LaCu2BiO2S2 [P4mm] | SevenNet-l3i5 (machine-learned potential) | elastic constant C44 10.08 GPa | Voigt-Reuss-Hill Poisson ratio ν_VRH 0.356 | polycrystalline longitudinal elastic wave velocity v_l 3.754 km/s | transverse elastic wave velocity in the polycrystal 1.773 km/s | Debye temperature from elastic wave velocities 231.3 K
Pt3GeSi2 [Cm], on the lattice of Pt3PdSi2 | vdW-DF-cx | DOS within ~0.2 eV of E_F 0.369 states/eV per atom
ZrGeO4 [I41/a] | LAK | computed direct band gap 4.923 eV
RbLi2F3 [No. 71] | r²SCAN (remark: without LO-TO splitting) | maximum zone-center phonon frequency (no LO-TO splitting) 475 cm-1